Computed values

Within DFT-HSE06, carbon-site nitrogen (NC) (next to 3 Ta and 3 Ti) in tantalum titanium carbide (TaTi2C3) (P-3m1, No. 164) (1 in 12) is found to have a density of states N(E) averaged over approximately E_F ± 0.4 eV of 0.204 states/eV per atom.
Within DFT-HSE06, iron-site aluminum (AlFe) in scandium iron sulfide (Sc2FeS4) (I4_1/amd, No. 141) (1 in 4) is found to have a M_tot per cell of 11.92 μB and a largest on-site spin moment of 3.492 μB.
Silicon-site boron (BSi) in In2Na2SiS6 (Cc, No. 9) (1 in 4) was studied in HISS, where its theoretical widest gap in the density of states around E_F equals 2.275 eV, its theoretical E_LUMO − E_HOMO equals 2.275 eV, its M_tot per cell equals 1 μB and its largest on-site spin moment equals 0.280 μB. When undoped In2Na2SiS6 (monoclinic, Cc) is measured, the band gap is 3.27 eV.
Titanium-site niobium (NbTi) (site 2 of 2) in intermetallic Ti2MoAl5 (P4/mmm, No. 123) (1 in 8) was studied in DFT-HSE06, where its substitutional energy equals 0.33 eV.
Arsenic-site selenium (SeAs) (site 3 of 4) in Al4InPAs4 (R3m, No. 160) (1 in 16) was studied in DFT (LDA) (remark: doubtful: it includes the strain energy of another functional's geometry), where its substitutional energy equals 0.24 eV.
Hafnium-site titanium (TiHf) in L21 SnNi2Hf (1 in 8) was studied in DFT-PBEsol, where its density of states N(E) averaged over approximately E_F ± 0.4 eV equals 0.537 states/eV per atom.
Ga7In2BN10 (P1, No. 1) was studied in PET-OMat-S (machine-learned potential), where its arithmetic mean of the Voigt and Reuss shear moduli equals 97.11 GPa, its Young's modulus (Voigt–Reuss–Hill average) equals 243.2 GPa, its frequency of the highest optical mode at Γ in the computed cell equals 786.2 1/cm, its alloy formation enthalpy from the Cm parent compounds InGa4N5 and InB4N5 equals 50.12 meV atom⁻¹, its ν_VRH equals 0.252 and its polycrystalline P-wave velocity equals 6.923 km/s.
Within HISS+SOC, the (100) surface of Sc2Ga3AlN6 (C2/m) (13.6 Å film) is found to have an ionisation energy of 4.94 eV.
Within DFT-r2SCAN, zinc-site indium (InZn) (site 3 of 3) in Zn3Cd3S4Te2 (P3m1, No. 156) (1 in 12) is found to have a theoretical widest gap in the density of states around E_F of 0.745 eV and a theoretical E_LUMO − E_HOMO of 0.000 eV.
Co2AgCu3 (P3m1) was studied in EAM (force field), where its arithmetic mean of the Voigt and Reuss shear moduli equals 32.64 GPa, its Young's modulus (Voigt–Reuss–Hill average) equals 90.08 GPa, its stiffness matrix element C11 equals 172.4 GPa, its stiffness matrix element C12 equals 114.0 GPa, its stiffness matrix element C13 equals 83.94 GPa and its stiffness matrix element C33 equals 218.3 GPa.
The (110) facet of intermetallic CoNiCu3 (I4mm, No. 107) (5.3 Å film) was studied in EAM (force field), where its surface formation energy equals 1.71 J/m².
The (11-20) facet of scandium indium selenide (Sc2InSe) (R-3m, No. 166) (7.3 Å film) was studied in DFT-HSE06, where its theoretical band gap equals 0.00 eV.
Within DFT-HSE06, the (010) facet of intermetallic Pd2In (Pnma, No. 62) (6.3 Å film) is found to have a density of states N(E) averaged over approximately E_F ± 0.2 eV of 0.300 states/eV per atom.
Tin-site lead (PbSn) in intermetallic SrSn2 (P-3m1, No. 164) (1 in 18) was studied in DFT-HSE06, where its substitutional energy equals 0.19 eV.
Within r2SCAN+SOC, Y3GeTe2 (Immm, No. 71) (remark: doubtful: it includes the strain energy of another functional's geometry) is found to have a formation energy of -1.51 eV per atom.
A neutral Ga-on-In antisite (next to 2 P and 2 Sb) in In2Ga3P2Sb3 (Cm) (30-atom cell, from the pure elements) was studied in DFT-r2SCAN, where its ΔE_f equals 0.05 eV.
Within DFT-PBEsol, a neutral hydrogen vacancy (VH) (1-fold site) in barium magnesium iron hydride (BaMg2FeH8) (P-3m1, No. 164) (36-atom cell) is found to have a M_tot per cell of 1 μB and a largest on-site spin moment of 0.369 μB.
Within optPBE-vdW, the (100) facet of intermetallic Nb8Mn (I4/mmm, No. 139) (4.8 Å film) is found to have a density of states N(E) averaged over approximately E_F ± 0.2 eV of 1.219 states/eV per atom.
Within AM05, intermetallic Ag6Ni2RhAu3 (Cmmm, No. 65) is found to have a density of states N(E) averaged over approximately E_F ± 0.4 eV of 0.988 states/eV per atom.
Within DFT-PBEsol, the (100) surface of Ba2Sr3Pd (Immm) (8.8 Å film) is found to have a density of states N(E) averaged over approximately E_F ± 0.2 eV of 1.101 states/eV per atom.
Within DFT-r2SCAN, bromine-site sulfur (SBr) in Ba2F2BrI (P4mm, No. 99) (1 in 4) is found to have a M_tot per cell of 1 μB.
Within optB88-vdW, Li8S3O (Pm-3m, No. 221) (remark: doubtful: the cell and its end members may not have kept one structure) is found to have an alloy formation enthalpy from the Fm-3m parent compounds Li2S and Li2O of 77.92 meV atom⁻¹.
Within r2SCAN+SOC, Ga substituting for Al in MgAu8Al2 (P-1) (1 in 6) is found to have a density of states N(E) averaged over approximately E_F ± 0.4 eV of 0.239 states/eV per atom.
Tin-site indium (InSn) (site 3 of 4) in intermetallic ZrMn6AlSn5 (P-6m2, No. 187) (1 in 15) was studied in DFT-PBEsol (remark: doubtful), where its M_tot per cell equals 36.44 μB.
niobium manganese sulfide (NbMn2S6) (C2/m, No. 12) was studied in HSE06+D3(BJ) (remark: doubtful: the cells may be in different spin or electronic states, so their differences needn't come from the stated change), where its density of states N(E) averaged over approximately E_F ± 0.2 eV equals 0.201 states/eV per atom and its spin polarization near the Fermi level equals 52.25 %.
Within r2SCANh, Sb substituting for Os in OsCl4 (Cmmm) (1 in 6) (remark: doubtful: the moment doesn't fit the electron count, so bands are partly filled on this k-mesh) is found to have a theoretical widest gap in the density of states around E_F of 0.701 eV, a theoretical E_LUMO − E_HOMO of 0.000 eV, a M_tot per cell of 2 μB and a largest on-site spin moment of 1.262 μB.
Within DFT-r2SCAN, silicon-site zinc (Zn_Si) (site 2 of 3) in lanthanum vanadium platinum silicide (La2VPt3Si4) (P-4m2, No. 115) (1 in 16) is found to have a density of states N(E) averaged over approximately E_F ± 0.4 eV of 0.474 states/eV per atom, a spin polarization near the Fermi level of 5.74 % and a largest on-site spin moment of 2.061 μB.
CoNiW2P4 (P-3m1) was studied in PET-OMat-S (machine-learned potential), where its bulk modulus B_0 equals 190 GPa.
The (010) facet of intermetallic VMo3 (Immm, No. 71) (4.4 Å film) was studied in DFT-PBEsol, where its surface formation energy equals 3.09 J/m².
Within PET-MAD-S 1.6 (machine-learned potential), rhodium-site palladium (PdRh) (site 1 of 3) in strontium rhodium silver antimonide (Sr2Rh4AgSb3) (P-4m2, No. 115) (1 in 16) is found to have a substitutional energy of -0.09 eV.
Zirconium-site scandium (ScZr) in zirconium tungsten titanium telluride (Zr2WTiTe8) (P-1, No. 2) (1 in 6) was studied in r2SCAN+SOC (remark: doubtful: it includes the strain energy of another functional's geometry), where its substitutional energy equals -0.44 eV.
Within HISS, vanadium niobium oxide (VNbO4) (Cmm2, No. 35) is found to have a largest on-site spin moment of 1.604 μB.